C_i point defect near the interface of a-HfO2 on a-InGaZn4O7, 0.4 Å into the amorphous HfO2 from interface 2, bonded to 3 O at charge +4, bonded to 2 O + 1 Zn at charge +2 by hybrid DFT (HSE06) (remark: one site in one model) -> net spin moment (charge state +3) 1 μB, length of the C atom's shortest bond, to O (charge state +3) 1.307 Å, intrinsic atomic orbital (IAO) charge of the C atom (charge state +3) 0.46 e, largest Hirshfeld spin of one atom, on C (charge state +3) 0.50 μB
sapphire (aluminum oxide), La replacing Al paired with C replacing Al, charge +2, spin 1/2, about C1 symmetry, nucleus: Al with 6 O at 1.80 to 1.98 Å, 1.85 Å from the atom with the most spin by hybrid DFT (HSE06) -> quadrupole coupling eQVzz/h of ²⁷Al -6.84 MHz, field-gradient asymmetry η 0.39, net spin on the atom (in its Voronoi cell) -0.006 electrons, net s spin on the atom (in its PAW sphere) -0.003 electrons, net p spin on the atom (in its PAW sphere) -0.004 electrons
amorphous In-Zn oxide (In:Zn = 1:3), Zn atom (bonded to 4 O; 3.54 Å from the defect) at interstitial H (charge +1; as a hydroxyl; nearest metals Zn at 2.4 Å, In at 2.5 Å, Zn at 2.5 Å, In at 2.6 Å and Zn at 3.0 Å) by DFT (r2SCAN) (remark: such values missed their lab check; a learned potential made the glass) -> quadrupole coupling C_Q of ⁶⁷Zn 36.3 MHz, field-gradient asymmetry η 0.44
amorphous oxide with a metal composition of In:Ga:Zn = 1:2:1, hydroxyl's H at interstitial H (charge -1; with two electrons trapped on metals) by LAK on r²SCAN geometries (remark: such values missed their lab check, which had only other elements; a learned potential made the glass; some sites may ionize in a larger cell; most sites include a lasting rearrangement of the glass; most sites are probably less stable than at charge +1) -> size of the quadrupole coupling C_Q of ²H (mean over the 5 sites where its O is bonded to 2 In and 1 Ga) 0.246 MHz
amorphous phase of ZrSiO4, one N2 molecule, at one cell's bottleneck, in a ring of 5 Zr, 4 Si and 9 O atoms, centred 1.87 Å from the nearest atom of the undisturbed glass, closest contact N to O 2.45 Å by r²SCAN on r²SCAN+rVV10 geometries (remark: not checked against measurements; a learned potential made the glass; bonds of the glass change) -> barrier to permeation (highest point of the easiest path through the glass, relative to the free gas) 1.64 eV, barrier to diffusion (highest point of the easiest path through the glass, relative to the lowest site) 1.12 eV
Ru (ruthenium) in P6_3/mmc, Al_Ru + B_i defect complex, 96-site supercell by PBEsol on rescaled r²SCAN geometries (remark: not checked against measurements; the interaction reaches far, so further shells and periodic images may matter; only an order of magnitude, with no vibrational entropy) -> log10 of the equilibrium pairing constant (the pairs' concentration over the product of the lone atoms', all per host atom, in dilute solution at 100 °C) 2.7, log10 of the equilibrium pairing constant (the pairs' concentration over the product of the lone atoms', all per host atom, in dilute solution at 400 °C) 2.0
CH3CH2I(ads) → CH3CHI(ads) + H(ads) on Mo(110) at a CO precoverage of 10.7 nm⁻², 1.12 nm² cell by harmonic transition-state theory on r²SCAN+rVV10//rev-vdW-DF2 (remark: the same calculation in rev-vdW-DF2 missed its lab check on clean surfaces' barriers) -> log10 of the forward rate constant in s⁻¹ (200 °C) -2.8, log10 of the forward rate constant in s⁻¹ (300 °C) -0.2, log10 of the forward rate constant in s⁻¹ (400 °C) 1.6, log10 of the reaction probability per collision from the gas (300 °C, if the layer doesn't block it) -12.0
the gas-phase protolysis MoF5 + CH3CH(CH3)OH → Mo(CH3CH(CH3)O)F4 + HF by transition-state theory with Eckart tunneling on ωB97M-V//ωB97X-D3(BJ) (remark: this method missed its lab check on rates; overstated, as the saddle lies below the reactants) -> log10 of the rate constant in cm³ molecule⁻¹ s⁻¹ (100 °C, high-pressure limit) -12.1, log10 of the rate constant in cm³ molecule⁻¹ s⁻¹ (200 °C, high-pressure limit) -12.9, log10 of the rate constant in cm³ molecule⁻¹ s⁻¹ (300 °C, high-pressure limit) -13.3, log10 of the rate constant in cm³ molecule⁻¹ s⁻¹ (400 °C, high-pressure limit) -13.6
amorphous oxide with a metal composition of In:Ga:Zn = 1:4:1, O atom (bonded to 1 In, 1 Ga and 1 Zn; 2.44 Å from the defect) at interstitial H (charge -1; as H on metal; nearest metals Zn at 1.7 Å, In at 1.8 Å, Ga at 2.8 Å, Ga at 2.9 Å and Ga at 3.4 Å) by DFT (r2SCAN) (remark: such values missed their lab check; a learned potential made the glass; usually not the lowest form at this charge; the sign means little, as η is near 1) -> quadrupole coupling C_Q of ¹⁷O -3.73 MHz, field-gradient asymmetry η 0.96
alpha-TeO2 in P41212, interstitial Cr by hybrid DFT (HSE06) (remark: this charge state isn't settled) -> distance from the Cr atom to its nearest neighbour, O (charge +4) 1.68 Å, distance from the Cr atom to its nearest neighbour, O (charge +3) 1.88 Å, distance from the Cr atom to its nearest neighbour, O (charge +2) 1.94 Å, distance from the Cr atom to its nearest neighbour, O (charge -1) 1.88 Å, distance from the Cr atom to its nearest neighbour, O (charge -2) 1.92 Å
interstitial H in amorphous In-Ga-Mg oxide (In:Ga:Mg = 1:1:1), 154-atom sample no. 4 by DD-PBE0 + transition-state theory with r²SCAN prefactors (remark: a learned potential made the glass; the activation energy is too high, to judge by measurements on In-Ga-Zn oxides) -> activation energy of the defect's diffusivity (charge +1, 100 to 400 °C) 1.45 eV, log10 of the diffusivity's Arrhenius prefactor in cm²/s (charge +1, 100 to 400 °C) -0.5
YAG (Y3Al5O12) in Ia-3d, interstitial Fe by DD-RSH-CAM (remark: a lower state may be missing; less sure for a partly filled d or f shell; the carriers may be the host's own; a charge may not be stable; the host's gap may be too wide; this method missed its lab check) -> transition level above valence band (+4/+3) 0.85 eV, transition level below conduction band (+4/+3) 7.23 eV
amorphous indium-gallium oxide (1:2 In:Ga), O atom (bonded to 4 In; 3.45 Å from the defect) at an O vacancy holding one H (charge +1; as H on metal; the missing O was bonded to 2 In and 1 Ga; nearest metals Ga at 1.7 Å, In at 2.1 Å, In at 2.3 Å, Ga at 3.4 Å and Ga at 3.5 Å) by LAK on r²SCAN geometries (remark: such values missed their lab check; a learned potential made the glass) -> quadrupole coupling C_Q of ¹⁷O 4.54 MHz
amorphous oxide with a metal composition of In:Ga:Zn = 3:1:1, O atom (bonded to 3 In at 2.08 to 2.17 Å), defect-free, quenched sample 5 by DFT (r2SCAN) (remark: such values missed their lab check; a learned potential made the glass) -> quadrupole coupling C_Q of ¹⁷O 4.99 MHz, field-gradient asymmetry η 0.47
gaseous W(CO)4(thf), name: tetracarbonyl(tetrahydrofuran)tungsten by ωB97M-V//ωB97X-D3(BJ) -> root-mean-square radius of the extra electron's orbital in the relaxed anion 2.2 Å
monoclinic zirconium dioxide, O-site vacancy paired with Mg replacing Zr, charge +1, spin 1/2, on the O site with 3 Zr at a mean 2.09 Å, about C1 symmetry, nucleus: Zr with 7 O at 2.09 to 2.34 Å, 3.9 Å from the atom with the most spin by r²SCAN on HSE06 geometries (remark: this charge is never the stable one; the sign means little, as η is near 1) -> quadrupole coupling eQVzz/h of ⁹¹Zr -32.1 MHz
Ag/Ir(110) (single adatom) by transition-state theory on r²SCAN+rVV10 with PBEsol's prefactor (remark: this method missed its lab check on barriers; the program warned about an electronic state; the slab's magnetism may be an artefact) -> rate per path of hopping in the second easiest direction (25 °C) 0.00012 s⁻¹, rate per path of hopping in the second easiest direction (100 °C) 0.23 s⁻¹, rate per path of hopping in the second easiest direction (250 °C) 1300 s⁻¹, rate per path of hopping in the second easiest direction (400 °C) 160000 s⁻¹
reaction TiCp2* → Ti(cyclo[CCHCHCHCH])(Cp)* + H* on Si-terminated TiSi(210) (axes b < c < a) by harmonic transition-state theory on optB88-vdW//rev-vdW-DF2 (remark: the same calculation in rev-vdW-DF2 missed its lab check on barriers; the surface itself rearranges) -> log10 of the forward rate constant in s⁻¹ (200 °C) 9.1, log10 of the forward rate constant in s⁻¹ (300 °C) 10.0, log10 of the forward rate constant in s⁻¹ (400 °C) 10.6
hafnon (hafnium silicate), Si antisite on the Hf site paired with Al replacing Si, charge 0, spin 1/2, about C1 symmetry, nucleus: O with 1 Si at 1.64 Å and 1 Hf at 2.12 Å, 2.18 Å from the atom with the most spin by r²SCAN on HSE06 geometries (remark: a lower, rearranged state exists; in a test radical the isotropic part was over 25% off the all-electron value) -> isotropic ¹⁷O hyperfine coupling a -105 MHz, axial ¹⁷O hyperfine coupling b (A∥ = a + 2b) -70.5 MHz
gas-phase conversion of Ti(CH3O)2F2 to Ti(CH3O)3F via protonolysis by CH3OH with release of HF by PBE0-D3(BJ)//ωB97X-D3(BJ) (remark: the same calculation in ωB97M-V missed its lab check on transition metals' reaction enthalpies) -> reaction enthalpy at 298 K 37.0 kJ/mol
amorphous indium-zinc oxide (1:2 In:Zn), In atom (bonded to 6 O; 3.56 Å from the defect) at an O vacancy (charge +2; the missing O was bonded to 4 Zn; nearest metals Zn at 2.0 Å, Zn at 2.1 Å, Zn at 2.3 Å, Zn at 2.5 Å and Zn at 3.5 Å) by DFT (r2SCAN) (remark: not checked against measurements; a learned potential made the glass; includes a lasting rearrangement of the glass; without the cell's charged background, about 0.2 eV higher per unit of positive charge; with the core hole its sign may differ) -> initial-state In 1s binding-energy shift (relative to its element's mean in the defect-free film) -0.02 eV, initial-state In 1s binding-energy shift (relative to the same atom without the defect) -0.07 eV
amorphous indium-gallium oxide (1:5 In:Ga), O atom (neighbours Ga at 1.90 Å (which has 4 O), Ga at 2.00 Å (3 O), Ga at 2.02 Å (3 O), In at 2.31 Å (6 O); 2.87 Å from the defect) at an O vacancy holding one H (charge -1; as H on metal; the missing O was bonded to 3 Ga; nearest metals Ga at 2.0 Å, Ga at 2.2 Å, Ga at 2.2 Å, Ga at 3.4 Å and In at 3.5 Å) by DFT (r2SCAN) (remark: not checked against measurements; a learned potential made the glass; it may ionize in a larger cell; metals trap two of the electrons, and in HSE06 such forms are almost never as stable as charge +1; without the cell's charged background, about 0.2 eV higher per unit of positive charge; with the core hole its sign may differ) -> initial-state O 1s binding-energy shift (relative to its element's mean in the defect-free film) 0.52 eV, initial-state O 1s binding-energy shift (relative to the same atom without the defect) -0.58 eV
fluorinated (-111) surface of monoclinic HfO2 with 18.3 F atoms per nm², surface Hf atom (bonded to 3 O, 4 F and H; 2.2 Å below the adsorbate-free surface's top heavy atom) beside intact adsorbed SiH3(NiPr2), coverage 0.76 per nm² by HSE06 ΔSCF on r²SCAN+rVV10 geometries (remark: its lab check passed, but had no case like this; the surface is metastable, as it has a lower form; its calibration, in a metal, may not carry over; a bond of the surface opens; less sure, as electrons probably drifted into a level that the hole pulls down; less sure for a transition metal in a compound) -> core-level Hf 4f7/2 binding energy (from the vacuum level of the adsorbate-free surface, calibrated to one measured line) 24.56 eV
Os (osmium) in P6_3/mmc, Ca diffusion by exchange with a vacancy, on Os's site, paired with a vacancy of Os by PBEsol on r²SCAN geometries (remark: not checked against measurements) -> migration barrier (within the (001) plane) 3.10 eV, upper bound on the migration barrier (in all three dimensions) 3.27 eV, top of the highest hop in which the guest moves (above the lowest guest-vacancy pair) 0.60 eV, solute-vacancy binding energy (positive if they attract) 0.86 eV